Computed values

We ran DFT-PBEsol on tetragonal PtCs2F4Cl2 (I4/mmm, #139) and found that its incompressibility is 14 GPa.